When the Y-Hf pair (Y_Al–Hf_Al) in 2H-AlN (charge 0, spin 1/2, about C1 symmetry, nucleus: Al with 4 N at 1.86 to 1.90 Å, 3.14 Å from the atom with the most spin) is calculated with DD-PBE0 on HSE06 geometries, the quadrupole coupling eQVzz/h of ²⁷Al is -3.57 MHz and the net spin on the atom (in its Voronoi cell) is 0.005 electrons.